Calculated properties

With r²SCAN + Boltzmann transport with a constant mean free path, we obtain for Mg3Pt [P63cm, #185] (relaxed using the r2SCAN functional) (remark: this method missed its lab check; may not be converged; the bands' parts of the mean Hall coefficient nearly cancel, so unequal scattering could change even its sign) a single-band carrier concentration at 295 K from the absolute value of the mean RH of 18.3 ×10²² cm⁻³ and a Hall mobility μH at 295 K per nanometer of mean free path of 0.239 cm2/V·s.